ωB97M-V/SMD//B3LYP-D4 gives the third intermediate (INT3) in the aqueous cleavage of the Si-N bond of SiF3-N(CH3)SiH3, a cluster model of SiCN, by the OH⁻ anion (3 further explicit waters, etchant at 1 mol/L, associative path; at this point: adduct) a Si(central)–N(leaving) Wiberg index of 0.36, an intrinsic atomic orbital partial charge on the central silicon atom of 1.95 e, a q_IAO(leaving N) of -0.80 e and a Wiberg bond order (WBO) of the new silicon–oxygen bond of 0.91.